First-principles data

* c-boron nitride, Va_B-O_N, charge +1, spin 3/2, about C3v symmetry, nucleus: B with 4 N at 1.56 to 1.57 Å, 3.81 Å from the atom with the most spin, mean of 3 alike: HSE (remark: a state with opposed spins is lower; not HSE06's ground state; in a test radical the isotropic part was over 25% off the all-electron value) isotropic ¹¹B hyperfine coupling a 0.71 MHz, axial ¹¹B hyperfine coupling b (A∥ = a + 2b) 0.45 MHz